First-principles data

Q: What does r2SCAN molecular dynamics give for one impact of a neutral 25 eV Ne atom on clean Mo(110) (normal incidence, impact line 0.87 Å from a top Mo atom and 0.84 Å from another Mo atom 2.1 Å below the top, slab at 0 K) (remark: one trajectory, not a mean)?
A: The final translational energy E_f of scattered Ne is 14.16 eV, the E_out/E_in for reflected Ne is 56.6 %, the Ne reflection angle (from the surface normal) is 39 degrees and the lab-frame scattering angle of reflected Ne w.r.t. its incident direction is 141 degrees.